First-principles data

At the MACE-MPA-0 (machine-learned potential) level, TiW2 in #65 ((001)-plane biaxial strain: -1.5%) shows a volume of 16 Å³ per atom.
At the PBEsol level, Cd2SSe in R-3m (on the lattice of Hg2SSe) (remark: doubtful) shows a density of states within about 0.2 eV of the Fermi level of 0.130 states/eV per atom.
According to PBE, TiGeO4 in #65 has a shear modulus (Hill average) of 114.4 GPa, a Young's modulus (Hill average) of 288.2 GPa, a Poisson's ratio (Hill average) of 0.260, a longitudinal speed of sound in a polycrystal of 8.440 km/s and a transverse speed of sound in a polycrystal of 4.806 km/s.
According to PET-OMat-S (machine-learned potential), HfNi6Ge3Si3 in #187 has a formation energy of -0.4 eV per atom.
At the PBEsol level, Ga5SbN4As2 in #156 shows a formation energy of -0.2 eV per atom.
At the PET-OMat-S (machine-learned potential) level, BaRh2B2 in #139 shows a formation energy of -0.5 eV per atom.
According to rVV10, Zr3Si4C3Ge4 in #160 has a computed band gap of 0.0 eV.
At the HSE06 level, ordered ZnS0.75Se0.25 in #156 shows a computed smallest direct gap of 2.808 eV.